First-principles data

r2SCAN meta-GGA gives FePd2Ge3 (space group Pnma) a computed band gap of 0.00 eV.